InGaZnO4 (amorphous), In atom (bonded to 5 O and 1 H; to 5 O without the defect; 2.10 Å from the defect) at interstitial H (charge -1; as H on metal; nearest metals Zn at 1.7 Å, In at 2.1 Å, Zn at 2.9 Å, Ga at 3.0 Å and In at 3.2 Å) by LAK on r2SCAN geometries (remark: such values missed their lab check, which had only other elements; a learned potential made the glass; usually not the lowest form at this charge; includes a lasting rearrangement of the glass; the sign means little, as η is near 1) -> ¹¹⁵In NQCC (C_Q) -161 MHz
amorphous In-Ga-Zn oxide (In:Ga:Zn = 2:1:2), O atom (bonded to 1 In and 3 Zn; 3.21 Å from the defect) at an O vacancy holding two H (charge 0; as two H on metals; the missing O was bonded to 1 In, 1 Ga and 2 Zn; nearest metals Zn at 2.0 Å, Zn at 2.0 Å, Ga at 2.5 Å, In at 2.8 Å and Zn at 3.1 Å) by LAK on r2SCAN geometries (remark: such values missed their lab check; a learned potential made the glass; includes a lasting rearrangement of the glass) -> electric quadrupole coupling constant C_Q of the O-17 nucleus -2.23 MHz